Simulation summary

r²SCAN gives an O atom (bonded to 3 In; 2.94 Å from the defect) at interstitial H (charge +1; as a hydroxyl; nearest metals In at 2.4 Å, In at 2.6 Å, Ga at 3.0 Å, In at 3.1 Å and In at 3.3 Å) in amorphous mixed oxide of indium, gallium and zinc in the atomic proportions 3:2:1 (remark: such values missed their lab check; a learned potential made the glass) a ¹⁷O quadrupolar coupling constant C_Q of 4.51 MHz and a quadrupole asymmetry parameter η of 0.23.
HSE predicts that a near-interface O vacancy with added NH, for a-HfO2 on a-In2O3 (within non-crystalline HfO2, 0.0 Å from interface no. 1) (remark: one site in one model; a lower state of another sort isn't counted; a lower structure may be missing; the passivant doesn't stay bonded at the defect; the defect moves or rebonds away from this site; its depth differs with its charge; not checked against measurements) has a passivation reaction energy (negative if exothermic) exchanging atoms with N2 molecules and H2 molecules, Fermi level at mid-gap of amorphous In2O3 of -0.98 eV and a passivation reaction energy (negative if exothermic) from NH3, releasing H2, Fermi level at mid-gap of amorphous In2O3 of 0.13 eV.
PBEsol ΔSCF on r²SCAN+rVV10 geometries predicts that an F atom (bonded to C; F-C 1.30 Å; one of 2 alike) of intact adsorbed hexafluorobutadiene on clean AlN(10-10) (adsorbed at an areal density of 1.08/nm²) (remark: not checked against measurements; at best metastable, as a reacted form is lower) has a F 1s core-electron binding-energy shift relative to molecular C4F6 in the gas phase, F bound to C at 1.31 Å of -1.26 eV.
r²SCAN on r²SCAN+rVV10 geometries predicts that the reaction W-O + HBr → W-Br + H-O of one molecule with one W-O bond in a-WO3 (2 typical bonds, averaged) (remark: barely checked against measurements; a learned potential made the glass; its cells are open ones, with large voids; probably about 0.2 eV too low, to judge by coupled cluster on molecules; the search is unsure in glasses with a metal; many such bonds gave no path; at some sites the attacked bond doesn't fully break) has a transition-state energy relative to the gas-phase molecule and pristine glass of 0.67 eV.
optB88-vdW on rev-vdW-DF2 geometries gives an ordered monolayer of the carboxylic acid C3H6O2 (R-COOH → RCOO* + ½ H2, R = ethyl) on bare Pt(111) (4.28 molecules per nm², 2 per cell) (remark: this kind of calculation missed its lab check; such changes were mostly too negative; noisy by about 0.05 eV) a ΔΦ of -1.96 eV.
r²SCAN-D4//ωB97X-D3(BJ) gives the gas-phase electron-impact dissociative ionization e + ZrCl3(NiPr2) → ZrCl3⁺ + NiPr2 + 2e (remark: not checked against measurements) a 0 K thermochemical limit for the reaction of 11.53 eV.
PBEsol ΔSCF on r²SCAN+rVV10 geometries gives a surface Ru atom (bonded to 9 Ru, and to C and O of the adsorbate; 1.2 Å below the adsorbate-free surface's top heavy atom; one of 3 alike) beside intact adsorbed Co(CO)3(NO) on Ru(0001), with a quarter layer of O in hcp hollows (2×2) (coverage 0.99 per nm²) (remark: its lab check passed, but had no case like this) a BE(Ru 3d5/2) relative to the Fermi edge with single-line experimental calibration of 279.82 eV and a Ru 3d5/2 chemical shift referenced to the substrate's own Ru 3d5/2 line of -0.17 eV.
harmonic transition-state theory on r²SCAN+rVV10//rev-vdW-DF2 gives the dissociation of adsorbed Ir(hfac) into an adsorbed Ir adatom and adsorbed hfac on Ir(100) (hfac: hexafluoroacetylacetonate) (remark: the same calculation in rev-vdW-DF2 missed its lab check on barriers; an earlier saddle may be higher; no saddle was found on the path) a log₁₀ of the forward rate constant kf (s⁻¹) at 200 °C of 4.6, a log₁₀ of the forward rate constant kf (s⁻¹) at 300 °C of 6.3, a log₁₀ of the forward rate constant kf (s⁻¹) at 400 °C of 7.5 and a log₁₀(k_−1/s⁻¹), reverse step, per site with θ = 1 for each reacting adsorbate, T = 300 °C of 5.5.
LAK on r²SCAN geometries gives a Zn atom (with a share of the trapped electrons; neighbours O at 1.94 and 1.98 Å; nearest metal Zn at 2.58 Å; 2.56 Å from the defect) at an O vacancy holding one H (charge -1; as H on metal; the missing O was bonded to 1 Ga and 3 Zn; nearest metals Ga at 1.8 Å, Zn at 2.6 Å, Zn at 2.6 Å, Zn at 2.7 Å and Ga at 2.8 Å) in amorphous Ga-Zn oxide (Ga:Zn = 1:1) (remark: such values missed their lab check; a learned potential made the glass; metals trap two of the electrons; includes a lasting rearrangement of the glass) a C_Q(⁶⁷Zn) of 41.8 MHz and a quadrupole asymmetry parameter η of 0.53.
r²SCAN+rVV10 predicts that the etch step (*N)2(*NH)SiCl + HCl(g) → (*N)(*NH)SiCl2 + *NH (HCl breaking the Si-N back bond (to *N)) on β-Si3N4(0001) at surface densities of 6.0 Cl nm⁻² and 6.0 NH nm⁻² (1.50 nm² supercell) (remark: this method missed its lab check on barriers; a higher saddle may lie on the way; the product is barely a minimum; the saddle covers only a later part of the step; the saddle covers only part of the step; the saddle may be that of another motion) has a backward activation energy Ea,b of 0.01 eV.
r²SCAN gives a Zn atom (bonded to 4 O; to 5 O without the defect; 2.25 Å from the defect) at interstitial H (charge -1; as a hydroxyl; nearest metals Zn at 2.2 Å, In at 2.4 Å, In at 2.5 Å, In at 2.7 Å and In at 3.1 Å) in amorphous In-Zn oxide (In:Zn = 5:1) (remark: such values missed their lab check; a learned potential made the glass; the structure isn't a minimum in HSE06; it may ionize in a larger cell; metals trap two of the electrons, and in HSE06 such forms are almost never as stable as charge +1; includes a lasting rearrangement of the glass) a C_Q(⁶⁷Zn) of 27.6 MHz and a quadrupole asymmetry parameter η of 0.43.
r²SCAN gives the tungsten–carbon complex (W_In–C_O) in c-In2O3 (net charge +1, at the In lattice position having 6 O atoms 2.13 to 2.23 Å away) (remark: such values missed their lab check) an O 1s EB(defective) − EB(pristine) in the initial-state picture for an atom 2.2 Å from the defect centre of 0.93 eV, an O 1s EB(defective) − EB(pristine) in the initial-state picture for an atom 2.3 Å from the defect centre of 1.06 eV, an oxygen 1s initial-state core-level shift (CLS) in binding energy with respect to the pristine crystal, for the one atom with the lower value among 2 inequivalent types 2.4 Å from the center of the defect of 0.44 eV, an initial-state chemical shift of the oxygen 1s binding energy, referenced to the perfect lattice, for the atom with the higher value of 2 distinct kinds lying 2.4 Å from the centre of the defect of 0.96 eV, an O 1s EB(defective) − EB(pristine) in the initial-state picture for an atom 3.3 Å from the defect centre of 0.19 eV and an O 1s EB(defective) − EB(pristine) in the initial-state picture for an atom 3.5 Å from the defect centre of 0.23 eV.
LAK on r²SCAN geometries predicts that a Ga atom (neighbours O at 1.83, 1.88 and 1.94 Å; nearest metal Zn at 2.96 Å; 1.9 Å from the defect) with the most spin in its sphere at an O vacancy (charge +1; the missing O was bonded to 3 Ga; nearest metals Ga at 1.8 Å, Ga at 1.9 Å, Ga at 2.2 Å, Zn at 2.8 Å and Ga at 3.5 Å) in amorphous mixed oxide of indium, gallium and zinc in the atomic proportions 1:2:1 (remark: not checked against measurements; a learned potential made the glass; the isotropic part lacks core polarization; this form is never the stable one in HSE06) has an A_iso(⁶⁹Ga) of 2727 MHz, a principal ⁶⁹Ga hyperfine coupling constant of smallest magnitude of 2642 MHz, an intermediate-magnitude principal value of the ⁶⁹Ga hyperfine tensor of 2644 MHz and a largest-magnitude principal value of the ⁶⁹Ga hyperfine tensor of 2895 MHz.
r²SCAN-D4/SMD//B3LYP-D4 with no outer waters gives the aqueous conversion of [Hf(C6H4O2)(H2O)6]²⁺ (dodecahedral, singlet, ligand bound by 2 phenolic O) to [Hf(C6H4O2)(H2O)5]²⁺ (capped trigonal prismatic, singlet, ligand bound by 2 phenolic O) (balanced by liquid water; ligand, in any protonation state: catecholate) (remark: not checked against measurements) a standard Gibbs free energy change at 25 °C of 3.3 kJ mol⁻¹.
r²SCAN+rVV10 predicts that the band of the symmetric Si-C stretch of CH3 bonded to Si (one mode per cell) at the reacting site after the step O-H* + SiMe3(NMe2) → O-SiMe3* + HNMe2 on hydroxylated α-Al2O3(1-102) slab bearing 4.1 terminal and 4.1 bridged OH per square nanometer of surface (1.2 nm² supercell) (remark: the product may have lower forms) has a d_avg of the bonds involved in the stretching mode of 1.867 Å, a Cartesian IFC between the bonded atoms in the bond direction of 14.8 eV/Å² and a contribution of the assigned motion to the band of 70 %.
PBEsol on r²SCAN+rVV10 geometries predicts that a shorted capacitor of polar (Pca21) HfO2 (111) between Ru(0001) electrodes (6 cation planes thick, hcp Ru strained to fit the film, abrupt single-domain model, polarization counted from cubic fluorite, with 1 O added for each outermost cation at its top interface, polarized away from the top interface) (remark: not checked against measurements) has an out-of-plane electric field Ez inside the film (negative if antiparallel to P) of -3.7 MV/cm.
transition-state theory on r²SCAN+rVV10 gives the reaction Si-CH3 + HBr → Si-Br + CH4 of one molecule with one Si-CH3 bond in porous low-k organosilicate glass (SiCOH) with two methyl groups per three Si atoms (simulated as Si27C18O45H54) (a single typical 1.84 Å bond between the attacked Si (bound to 3 O, 1 C) and the leaving C (bound to 3 H, 1 Si, angles to the bond 110°, 110°, 112°)) (remark: not checked against measurements; the glass is a bond-switching model; no tunnelling or back reaction) a log10 prefactor (s⁻¹, incl. ZPE term, 25 °C) of 11.9, a log₁₀ k (k in s⁻¹, from the reactant complex, 400 °C) of -2.3, a log₁₀ k_eff (effective rate per bond in s⁻¹, equilibrium with 1 bar gas, 400 °C) of -7.0, a log10 prefactor (s⁻¹, incl. ZPE term, 400 °C) of 12.2, a log₁₀ k (k in s⁻¹, from the reactant complex, 900 °C) of 3.9 and a log₁₀ k_eff (effective rate per bond in s⁻¹, equilibrium with 1 bar gas, 900 °C) of -1.5.
HSE06 ΔSCF on r²SCAN+rVV10 geometries predicts that a surface Ta atom (bonded to 5 O, and to O of the adsorbate; 3.8 Å below the adsorbate-free surface's top heavy atom) beside intact adsorbed MeOH on a-Ta2O5 (4.7 OH/nm²) (adsorbed at an areal density of 0.79/nm²) (remark: its lab check passed, but had no case like this; one small patch, and a learned potential made the glass; the surface is metastable, as it has a lower form; its calibration, in a metal, may not carry over; less sure for a transition metal in a compound) has an EB(Ta 4f7/2) (adsorbate-free surface E_vac = 0, calibrated to one experimental line) of 30.95 eV.
HSE06 on r²SCAN+rVV10 geometries gives polar o-Hf0.5Zr0.5O2 with 3.12% of the cations replaced by Ba and 1.56% of the O sites left vacant as compensation (0% biaxially strained (111) film, disorder represented by a single Zr16Hf15BaO63 SQS, concerted polarization flip, polar and spacer layers exchanging roles) (remark: not checked against measurements) an energy barrier to polarisation reversal, ΔEb of 61.1 meV per formula unit.
HSE gives the N_Ge–H complex near the Ge(001)/GeO2 interface (z = 4.0 Å into Ge, with z = 0 at interface 1) (remark: one site in one model; shallow levels aren't counted) a stable charge state at the Ge VBM of 0.00 e and an equilibrium defect charge for the Fermi level at EC of Ge of -2 e.
rev-vdW-DF2 predicts that an ordered monolayer of the carboxylic acid C13H26O2 (R-COOH → RCOO* + ½ H2, R = dodecyl) on bare Nb(110) (5.21 molecules per nm², 2 per cell) (remark: not checked against measurements; a carboxylate has bent over, and binds through its carbon too) has a reaction energy per molecule relative to the uncoated surface and gas-phase molecules (negative = favorable) of -3.86 eV and a monolayer formation energy per unit area from the uncoated surface and the gas (negative if favourable) of -20.1 eV/nm².
PBEsol + non-self-consistent spin-orbit coupling on rescaled r²SCAN geometries predicts that a free-standing 0.52 nm thick (0001) film of Pt2Al3 (space group P-3m1) (5 atomic layers, both faces Al-terminated and cut 0.97 Å above the next Pt layer, 300 K, current along [1-100]) (remark: not checked against measurements) has a ballistic conductance per width G/W at -0.2 eV relative to the Fermi level of 4.06 G₀/nm, a ballistic conductance per width G/W at -0.1 eV relative to the Fermi level of 4.97 G₀/nm, a ballistic conductance per width G/W at +0.1 eV relative to the Fermi level of 3.25 G₀/nm and a ballistic conductance per width G/W at +0.2 eV relative to the Fermi level of 2.64 G₀/nm.
ωB97M-V//ωB97X-D3(BJ) predicts that the gas-phase dissociation V(vinyl)4⁺ (rearranged) → V(vinyl)3 + C2H3⁺ (remark: not checked against measurements; far from the other functionals) has a reaction energy for dissociation at 0 K of 5.86 eV.
HSE06-D3(BJ)//r²SCAN+rVV10 gives the etch step (*O)2SiF2 + HF(g) + NH3(g) → (*O)SiF3 + *OH + NH3(g) (HF breaking the Si-O back bond, with NH3 as the proton's relay; once the site has reacted with 1 HF) on amorphous SiO2 with 1.4 × 10¹⁴ free OH groups/cm² (attack on the 1.59 Å bond of the Si with pre-reaction bonds to F (1.58, 1.58 Å) and O (1.59, 1.61 Å), in a cell of 1.45 nm²) (remark: one patch of a glass that a learned potential made; one site of one small amorphous model; other bonds change too; the product has a lower form; the surface is metastable, as it has a lower form) a theoretical Eg (thin slab with surface states, after the step, any gaseous product desorbed) of 6.76 eV, an E_HOMO of the reacted slab (E_vac = 0, any gas product removed) of -8.70 eV and a vacuum-referenced energy of the slab's lowest unoccupied state after reaction and desorption of any volatile product of -1.94 eV.
HSE gives the indium–fluorine complex (In_Hf–F_O) in baddeleyite-type HfO2 (charge -1, spin 1/2, on the O site with 3 Hf at a mean 2.08 Å, about C1 symmetry, nucleus: O with 2 Hf at 1.97 to 2.06 Å and 1 In at 2.16 Å, 2.16 Å from the atom with the most spin) (remark: this charge is never the stable one) a principal component of A(¹⁷O) with the smallest absolute value of -78.0 MHz, a ¹⁷O principal hyperfine coupling constant (middle by magnitude) of -78.5 MHz, a largest-magnitude principal value of the ¹⁷O hyperfine tensor of -96.7 MHz and a core-polarisation term of the isotropic ¹⁷O HFCC of 3.60 MHz.
r²SCAN-D4/SMD//B3LYP-D4 gives HF2⁻ attack on a Si(GeH3)(SiH3)(OH)-GeH3 cluster representing SiGe with Si–Ge bond rupture in aqueous medium (microsolvated by 3 extra waters, 1 mol/L etchant, associative route) (remark: this method missed its lab check; ωB97M-V's barriers for Ge and SiGe are far above those from measured etch rates) a Gibbs energy of activation at 25 °C taken as the largest increase from the reactants or any preceding minimum of 55.9 kJ mol⁻¹ and a log10 of the per-bond transition state theory rate in s⁻¹ at 25 °C in 1 M etchant of 3.0.
GGA-PBEsol gives Nb_4 on fully CH3-terminated Si(111) (one CH3 on each top Si atom) (unreacted with the surface) (remark: the same calculation in r2SCAN+rVV10 missed its lab check; may include a change of the surface itself; rests on an intact structure that is metastable against reacting with the surface) an E(heaped or upright) − E(flat-lying) of -0.24 eV.
r²SCAN on HSE06 geometries gives the zinc–scandium complex (Zn_Ga–Sc_Ga) in GaN (charge 0, spin 1/2, about Cs symmetry, nucleus: N with 2 Ga at 1.91 Å, 1 Zn at 1.97 Å and 1 Sc at 2.06 Å, 3.25 Å from the atom with the most spin) a ¹⁴N nuclear quadrupole coupling constant of -1.29 MHz and an integrated spin magnetization in the atom's Voronoi volume of 0.078 electrons.
r²SCAN ΔSCF gives a Ga atom (neighbours O at 1.86, 1.89 and 1.94 Å; H at 1.57 Å; nearest metal Ga at 2.78 Å; 1.57 Å from the defect) at an O vacancy holding one H (charge +1; as H on metal; the missing O was bonded to 2 Ga and 1 Zn; nearest metals Ga at 1.8 Å, Zn at 2.0 Å, Ga at 2.8 Å, Zn at 3.3 Å and Ga at 3.5 Å) in amorphous In-Ga-Zn oxide (In:Ga:Zn = 1:3:2) (remark: not checked against measurements; a learned potential made the glass; includes a lasting rearrangement of the glass; without the cell's charged background, about 0.2 eV higher per unit of positive charge) a Ga 2p chemical shift in binding energy, referenced to the average of all Ga sites in the defect-free film of 0.26 eV.
HISS gives an O vacancy near the interface of HfO2/SiO2 on Si0.75Ge0.25(001) strained to Si (1.3 Å into the amorphous SiO2 from interface 1, the upper (001) face of Si0.75Ge0.25 against SiO2, at a site bonded to 2 Si, Fermi level at the VBM of Si0.75Ge0.25, against O2 molecules) (remark: one site in one model; not checked against measurements) a formation energy (q = 0) of 6.23 eV.
HSE06 on r²SCAN geometries predicts that an O atom (bonded to 4 Zn; 2.92 Å from the defect) at an O vacancy (charge +2; the missing O was bonded to 1 Ga and 2 Zn; nearest metals Zn at 2.2 Å, Zn at 2.3 Å, Ga at 2.7 Å, Ga at 3.1 Å and Zn at 3.3 Å) in a-Ga-Zn-O (cation ratio Ga:Zn = 1:5) (remark: such values missed their lab check; a learned potential made the glass; includes a lasting rearrangement of the glass) has a ¹⁷O quadrupolar coupling constant C_Q of 4.66 MHz.
transition-state theory on RPBE with PBEsol's prefactor gives an Y monomer on Rh(110) (remark: the same calculation in r2SCAN+rVV10 missed its lab check on barriers) a hopping rate per path in the second easiest direction at 25 °C of 2.2e-07 s⁻¹, a hopping rate per path in the second easiest direction at 100 °C of 0.0013 s⁻¹, a hopping rate per path in the second easiest direction at 250 °C of 27 s⁻¹ and a hopping rate per path in the second easiest direction at 400 °C of 6600 s⁻¹.